DFT results

H₂(ads) → 2 H(ads) on Mo(110) covered with 4.5 N(CH₃)₂ nm⁻², surface cell area 1.12 nm² by optB88-vdW//rev-vdW-DF2 (remark: not checked against measurements; it may split as it lands) -> energy change of the surface reaction, each species adsorbed on its own -1.25 eV
reaction O2* → 2 O* on Ru(0001) precovered with 1.3 chd per nm², 1.59 nm² cell, chd: 1,3-cyclohexadiene by optB88-vdW//rev-vdW-DF2 (remark: not checked against measurements; an adsorbed state may be short-lived; the search may have missed a lower arrangement of the layer) -> energy change of the surface reaction, each species adsorbed on its own -3.72 eV
model SiOCH: methylated a-SiO₂, 2.8 Si-CH₃ nm⁻², 1.4 OH nm⁻², reaction O-H* + Ru(cymene)(chd) → O-Ru(chd)(cymene·H)* (Ru(cymene)(chd) = (1,3-cyclohexadiene)(p-cymene)ruthenium) at a full inhibitor layer of (dimethylamino)trimethylsilane (bound by SiMe3(NMe2) + H* → SiC3H9* + C2H7N; 0.7 per nm²), 1.45 nm² supercell by rev-vdW-DF2//r2SCAN+rVV10 (remark: not checked against measurements; one patch of a glass that a learned potential made; the slab may have a lower form) -> ΔE_r for forming the adsorbed products from the non-interacting reactants 0.60 eV